| Crystal | Space group | System | Theory | Remark | Result |
|---|---|---|---|---|---|
| alpha-quartz SiO2 | P3221 | C on O's site next to interstitial K, in its lowest form at each charge | DFT (r2SCAN) | not checked against measurements | V_rel (q = 0) 31.4 Å^3 |
| cubic BAs | F4̄3m | pair made of an As-on-B antisite defect and an As-on-B antisite defect, ground-state configuration in each charge state | hybrid DFT (HSE06) | not checked against measurements | V_rel (q = 0) 33.3 Å^3; lower bound over defect orientations of the formation energy change per unit tensile biaxial strain in the (001) plane, defect charge 0 -515 meV/%; maximum dE_f/dε over defect orientations for biaxial tensile strain in the (001) plane, charge state 0 -350 meV/%; dE_f/dε for uniaxial stress ∥ [110] (ε > 0 in tension, q = 0, min. over orientations) -255 meV/%; strain sensitivity of the defect formation energy under [110] uniaxial tensile stress, signed maximum over orientations (q = 0) -123 meV/% |
| Ag | Fm3̄m | Zn–vacancy pair, at the energy minimum of the migration path | DFT (r2SCAN) | a rival form or path lies close; the same calculation in PBEsol missed its lab check | defect relaxation volume -8.9 Å^3 |
| 3C-SiC | - | pair made of substitutional Al on the Si site and the H interstitial, ground-state configuration in each charge state | DFT (r2SCAN) | not checked against measurements | V_rel (q = 0) 6.1 Å^3; lower bound over defect orientations of the formation energy change per unit tensile biaxial strain in the (001) plane, defect charge 0 -134 meV/%; maximum dE_f/dε over defect orientations for biaxial tensile strain in the (001) plane, charge state 0 -81 meV/%; dE_f/dε for uniaxial stress ∥ [110] (ε > 0 in tension, q = 0, min. over orientations) -91 meV/%; strain sensitivity of the defect formation energy under [110] uniaxial tensile stress, signed maximum over orientations (q = 0) -21 meV/% |
| NbSi₂ | P6₂22 | Nb vacancy diffusion, diffusion of a constituent element | DFT (r2SCAN) | - | relaxation volume Ω_rel of the lowest-energy state -4.5 Å^3; relaxation volume ΔV_rel at the transition state 4.7 Å^3 |
| cubic InP | F4̄3m | He interstitial, at the energy minimum of the migration path | DFT (r2SCAN) | a rival form or path lies close; this method missed its lab check | V_rel (q = 0) 4.0 Å^3 |
| Ta₄N₃ | I4/mmm | F interstitial, most favorable position, F surrounded by 5 Ta and 3 N atoms | DFT (r2SCAN) | rough, from a coarse k-mesh | defect relaxation volume 6.6 Å^3 |
| bixbyite In2O3 | Ia-3 | Mo on In's site next to interstitial F, in its lowest form at each charge | DFT (r2SCAN) | not checked against measurements | relaxation volume in charge state +1 with the Fermi level at the valence band maximum 1.5 Å^3; Ω_rel for q = +1 with EF at the conduction-band minimum 6.9 Å^3 |
| wurtzite AlN | P63mc | Ge on Al's site next to Mg on Al's site, in its lowest form at each charge | DD-r2SCAN | not checked against measurements | V_rel (q = 0) 4.9 Å^3; biaxial strain coefficient of the formation energy, (001) plane, tensile strain positive, charge state q = 0 -106 meV/%; dE_f/dε for uniaxial stress ∥ [100] (ε > 0 in tension, q = 0, min. over orientations) -42 meV/%; strain sensitivity of the defect formation energy under [100] uniaxial tensile stress, signed maximum over orientations (q = 0) -35 meV/% |
| monoclinic ZrO₂ | P2₁/c | pair made of substitutional Ta on the Zr site and an O vacancy, ground-state configuration in each charge state | DFT (r2SCAN) | not checked against measurements | V_rel (q = 0) -5.0 Å^3 |
| fluorite CaF₂ | - | pair made of substitutional Na on the Ca site and the H interstitial, ground-state configuration in each charge state | DFT (r2SCAN) | not checked against measurements | relaxation volume in charge state +1 with the Fermi level at the valence band maximum 6.2 Å^3; Ω_rel for q = +1 with EF at the conduction-band minimum 17.0 Å^3 |
| AlCu | C2/m | Cl at a vacancy of Cu near Cu on Al's site, single substitution at one Al site, Wyckoff 2d, lattice angle β = 125° | DFT (r2SCAN) | - | Ω_rel (supercell size: 240 sites) 10.4 Å^3; distance from the point-defect atom to the closest aluminum atom 2.27 Å; Q_Bader(Cl), defect atom -1.02 e |
| rhombohedral LaAlO3 | R-3c | interstitial Ru, in the lowest form on its migration path | DFT-PBEsol | rough, as the host's stress is far from linear; a rival form or path lies close; depends on the cell's size; not checked against measurements | relaxation volume in charge state +1 with the Fermi level at the valence band maximum 20.1 Å^3; Ω_rel for q = +1 with EF at the conduction-band minimum 18.9 Å^3 |
| zinc-blende GaAs | - | pair made of substitutional N on the As site and a Ga vacancy, ground-state configuration in each charge state | hybrid DFT (HSE06) | - | relaxation volume in charge state -3 with the Fermi level at the valence band maximum -31.4 Å^3; Ω_rel for q = -3 with EF at the conduction-band minimum -88.1 Å^3; slope of defect formation energy vs. (001) biaxial tensile strain, charge state -3, Fermi level at VBM 163 meV/%; minimum ∂E_form/∂ε over orientations, uniaxial tension along [110] with lateral relaxation, charge state -3, Fermi level at Ev 52 meV/%; formation energy change per unit tensile strain under [110] uniaxial stress, highest value over orientations, q = -3, EF at the valence band maximum 108 meV/% |
| wurtzite GaN | P6₃mc | pair made of substitutional Si on the Ga site and a Ga vacancy, ground-state configuration in each charge state | hybrid DFT (HSE06) | not checked against measurements | relaxation volume in charge state -1 with the Fermi level at the valence band maximum -2.7 Å^3; Ω_rel for q = -1 with EF at the conduction-band minimum -8.8 Å^3; slope of defect formation energy vs. (001) biaxial tensile strain, charge state -1, Fermi level at VBM 57 meV/%; minimum ∂E_form/∂ε over orientations, uniaxial tension along [100] with lateral relaxation, charge state -1, Fermi level at Ev -6 meV/%; formation energy change per unit tensile strain under [100] uniaxial stress, highest value over orientations, q = -1, EF at the valence band maximum 47 meV/% |
| TiSi | Pnma | Br interstitial, lowest-energy site, Br kicks out Si and occupies its site, Br coordinated by 5 Ti and 2 Si, host Si displaced off-lattice | DFT (r2SCAN) | rough, from a coarse k-mesh | defect relaxation volume 27.4 Å^3 |
| beta-Ga2O3 | C2/m | Ti on Ga's site next to a vacancy of Ga, in its lowest form at each charge | DFT (r2SCAN) | not checked against measurements | V_rel (q = 0) -3.4 Å^3 |
| ZrSi2 | Cmcm | off-center F on Si's site, the 4c Si site whose nearest neighbor is Si at 2.60 Å | DFT (r2SCAN) | another form may be the real one | Ω_rel (supercell size: 216 sites) 4.7 Å^3 |
| alpha-Al₂O₃ | R3̄c | pair made of substitutional N on the O site and substitutional Si on the Al site, ground-state configuration in each charge state | DD-r2SCAN | not checked against measurements | relaxation volume in charge state -2 with the Fermi level at the valence band maximum 12.1 Å^3; Ω_rel for q = -2 with EF at the conduction-band minimum -4.0 Å^3; slope of defect formation energy vs. (001) biaxial tensile strain, charge state -2, Fermi level at VBM -557 meV/%; minimum ∂E_form/∂ε over orientations, uniaxial tension along [100] with lateral relaxation, charge state -2, Fermi level at Ev -207 meV/%; formation energy change per unit tensile strain under [100] uniaxial stress, highest value over orientations, q = -2, EF at the valence band maximum -184 meV/% |
| polar orthorhombic HfO₂ | Pca2₁ | pair made of substitutional Si on the Hf site and substitutional Y on the Hf site, ground-state configuration in each charge state | DD-r2SCAN | the pair may not be bound; not checked against measurements | relaxation volume in charge state -3 with the Fermi level at the valence band maximum 16.5 Å^3; Ω_rel for q = -3 with EF at the conduction-band minimum 11.0 Å^3; slope of defect formation energy vs. (001) biaxial tensile strain, charge state -3, Fermi level at VBM -394 meV/%; formation energy change per unit tensile strain under [100] uniaxial stress, q = -3, EF at the valence band maximum -70 meV/% |
| CoSi2 | Fm-3m | Zr on Si's site near Si on Co's site | DFT (r2SCAN) | - | Ω_rel (supercell size: 192 sites) 20.7 Å^3; distance from the point-defect atom to the closest cobalt atom 2.39 Å; Q_Bader(Zr), defect atom 1.49 e |
| Ru | P6₃/mmc | pair made of the C interstitial and a vacancy | DFT (r2SCAN) | - | Ω_rel (supercell size: 216 sites) 1.7 Å^3; distance from the point-defect atom to the closest ruthenium atom 1.97 Å; d(C–vac) 1.60 Å; Q_Bader(C), defect atom -0.77 e |
| MoSi2 | I4/mmm | Cl migration by the interstitial mechanism, on the way Cl takes a site of Si and pushes that atom out, at the highest saddle for diffusion in three dimensions, Cl next to 4 Si and 2 Mo, host Si displaced off the lattice sites | DFT (r2SCAN) | rough, from a coarse k-mesh | defect relaxation volume 26.2 Å^3 |
| zinc-blende GaP | F-43m | Zn on Ga's site next to a vacancy of Ga, in the lowest form on its migration path | DFT (r2SCAN) | the pair may not be bound; a rival form or path lies close; an unsure charge correction; not checked against measurements | relaxation volume in charge state -4 with the Fermi level at the valence band maximum -10.6 Å^3; Ω_rel for q = -4 with EF at the conduction-band minimum 1.6 Å^3 |